First-principles data

According to rev-vdW-DF2, SiBr₃N(CH₃)₂(ads) on the mixed Si–Ti termination of C54-TiSi₂(131) (unit cell edges a < b < c) (remark: some starts fell apart, so it may be short-lived) has a zero-point energy change on adsorption of 0.01 eV, a net Bader charge on the adsorbate of -0.13 e, a work function change on adsorption (one adsorbate per 1.11 nm²) of -0.59 eV and a highest harmonic wavenumber of the adsorbate of 3031 cm-1.

According to rev-vdW-DF2, CO adsorbed on Al/Ru-terminated RuAl(110) has a zero-point energy change on adsorption of 0.07 eV, a net Bader charge on the adsorbate of -0.28 e, a work function change on adsorption (one adsorbate per 1.01 nm²) of 0.30 eV and a highest harmonic wavenumber of the adsorbate of 1945 cm-1.